Calculated properties

GaAlN₂ (space group Pmc2₁) (temperature: 300, bands: hse06, carriers: holes, doping: 19) was studied in AMSET (r²SCAN's bands fitted to HSE06's, with spin-orbit coupling), where its p-type carrier mobility at 300 K computed with AMSET equals 46 cm² V⁻¹ s⁻¹, its AMSET-calculated p-type mobility at 300 K along the axis with the second-highest mobility equals 46 cm² V⁻¹ s⁻¹, its POP share of the total hole scattering rate at 300 K (pure crystal) equals 63 %, its Fröhlich scattering rate for holes in the pristine material at 300 K equals 14.2 per ps, its AMSET carrier mobility at a p-type doping level of 10¹⁹ cm⁻³ and T = 300 K equals 18 cm² V⁻¹ s⁻¹ and its σ (p = 10¹⁹ cm⁻³, 300 K, AMSET) equals 29 S/cm. In the lab, Al0.5Ga0.5N (alloy, wurtzite, P63mc) shows a hole mobility of 2.7 cm²/(V s) (film, 2.2e+17 carriers per cm³, p-type, Mg-doped, on AlN/sapphire template).
Within r²SCAN, FeNi₂ (space group Immm) is found to have a calculated density of 8.76 g/cm3, an E_compound − E_competing phases of 37 meV/atom, a cohesive energy of 4.74 eV per atom and a N(EF) of 0.63 per eV per atom. Experimentally, FeNi2 (awaruite, Pm-3m) has a density of 8.1 g/cm³ (natural mineral, specific gravity, minor Co, S and SiO2).
Ti2O2Te (space group C2) was studied in r²SCAN+U, with independent particles, where its film extinction coefficient at 365 nm equals 1.04 and its optical constant n of the film at a wavelength of 365 nm equals 2.73.
NaGa3N3H (space group R3m) was studied in HSE06, where its calculated band gap Eg equals 0.9 eV.